Computed values

gas-phase reaction AlH2(CH3) → AlH(CH3) + H | CCSD(T)//PBE0-D3(BJ) (remark: not checked against measurements) | reaction enthalpy at 298 K: 356.1 kJ/mol